Calculated properties

[DFT (r2SCAN)] zinc-blende AlSb, aluminum-site zinc, in the q = -1 charge state: distance of the zinc atom from its nominal lattice position = 0.00 angstrom